Computed values

The (001) surface of CoSn4 [I41/acd] (17.3 Å film) was studied in hybrid DFT (HSE06) (remark: doubtful: it includes the strain energy of another functional's geometry), where its surface energy equals 0.61 J/m2.